DFT results

MgMnTe₂ (I-42d, #122) by r²SCAN → density ρ 4.25 g/cm3, energy relative to competing phases 12 meV per atom, atomization energy per atom 3.19 eV per atom
olivine MnFeSiO₄, temperature: 300 by r2SCAN+U → Γ_4ph/Γ_total of heat-carrying phonons at 300 K (r2SCAN+U, BTE) 9.7 %, phonon mean free path at 50% cumulative lattice thermal conductivity at 300 K (BTE, r2SCAN+U) 14.6 nm
Ni₃Mo₂O₈(TeO₃) (C2/m, #12) by r2SCAN+U → shear modulus 53 GPa, Young's modulus 136 GPa
V₈O (C2/m, #12) by r2SCAN+rVV10 → ΔEf -0.5 eV per atom
CuInCl₄ (P-42c, #112) by r2SCAN+rVV10 → ΔEf -1.1 eV per atom
Ca₂SiSe₄ (Pnma, #62) by HSE → ΔEf -1.5 eV per atom
LaSiH (Cmcm, #63) by HSE → density ρ 5.22 g/cm3, energy relative to competing phases -75 meV per atom
In₄PS₃ (I4/mmm, #139) by r²SCAN → relative width of the superconducting gap distribution on the Fermi surface in r2SCAN, with any spin-orbit coupling correction 51 %, clean-limit λL (r2SCAN, SOC-corrected where applicable) 46 nm, r2SCAN superconducting coherence length in the clean limit, including any spin-orbit correction 65 nm, λ⟨ω²⟩ (r2SCAN, with any SOC correction) 283 meV², α²F-weighted log-average phonon energy from r2SCAN, including any correction for SOC 14.6 meV, clean-limit depairing current density 74.5 MA/cm²
pyrite-type CdS₂ by r²SCAN → cell volume per atom 21 A^3/atom
AgZn₂AlTe₄ (I-42m, #121) by HSE → ΔEf -0.6 eV per atom
Sr₃YIr₈ (R3m, #160) by r²SCAN → shear modulus 58 GPa, Young's modulus 157 GPa
KBa8Pt4 (C2/m) by r²SCAN → shear modulus 7 GPa, Young's modulus 17 GPa
Mo3Re2C (P4132), (210) surface by r²SCAN → surface energy γ 2.9 J m-2
ordered In₁.₅Ga₀.₅O₃ (Ia-3, #206) by TASK → calculated Eg^dir − Eg (TASK) 0.07 eV
ZnBeSi2N4 (Pc) by HSE → calculated Eg^dir 6.13 eV
Ti₃WN₆ (Cmc2₁, #36) by TASK → calculated Eg^dir − Eg (TASK) 0.28 eV
heazlewoodite (Ni₃S₂) by r²SCAN → magnetic moment 0.0 Bohr magnetons per atom
Nd₄N₂Cl₃ (P-3m1, #164) by vdW-DF3-opt2 (remark: 4f moments left out) → magnetic moment 0.0 Bohr magnetons per atom
CuHg2BSe4 (I-4), temperature: 300 by HSE → HSE06 lattice thermal conductivity κ_lat in the c direction at 300 K from the phonon Boltzmann equation 0.79 W/(m·K)
HgCd₂Se₂S (Cmc2₁, #36), (100) surface plane by r2SCAN+rVV10 → surface energy γ 0.4 J m-2
CuMg₂IrO₆ (R3, #146) by r²SCAN → magnetic moment 0.0 Bohr magnetons per atom
BiSbTe2 (P3m1) by r²SCAN → light transmittance τv of a layer of thickness 10 nm under daylight illumination 8 %, −Re(ε)/Im(ε) at a wavelength of 633 nm 0.00, 633 nm reflectivity 66 %, absolute reflectance anisotropy between polarizations at 633 nm 4 points
Ac₂S₃ (R-3c, #167) by r²SCAN → ΔEf -2.5 eV per atom
NbP (I4₁md, #109) by r²SCAN → r2SCAN BTE mean free path Λ50 at 50% thermal conductivity accumulation at 300 K 144.6 nm, proportion of heat-carrying phonon scattering due to four-phonon interactions in an r2SCAN BTE calculation at 300 K 2.0 %, r2SCAN gain in phonon thermal conductivity at 300 K with all elements monoisotopic 0 %